DFT results

a polar o-phase (Pca21) HfO$_2$ (010) film with 6 layers of metal ions and vacuum on both sides (unpassivated film, in-plane lattice biaxially strained by +1.5%, c is the polar axis) was studied in HSE06 on r2SCAN+rVV10 geometries (remark: this method missed its lab check; it may have no barrier to the lower form; only metastable; the k-mesh can miss a band edge), where its bulk-referenced ionization potential (average of the two surfaces) equals 8.71 eV. Within one-shot HSE06 on r2SCAN+rVV10 orbitals and geometries, a slab model of the monoclinic ZrO$_2$ (001) surface (P21/c, free-standing, 6 cation layers) (with 1 × (3 O → 2 N) substitution on each surface per 27 Å² cell) (remark: this method missed its lab check; the k-mesh can miss a band edge) is found to have a bulk-referenced ionization potential (average of the two surfaces) of 8.63 eV.